We ran r²SCAN on rhombohedral Ag6NbF12 [R-3] and found that its field gradient Vzz (Ag) is -5.27 ×10²¹ V/m², its field gradient's asymmetry (Ag) is 0.87, its field gradient Vzz (Nb) is 0.94 ×10²¹ V/m², its field gradient's asymmetry (Nb) is 0.00, its quadrupole coupling size (Nb) is 7.27 MHz and its highest NQR line (Nb) is 1.21 MHz.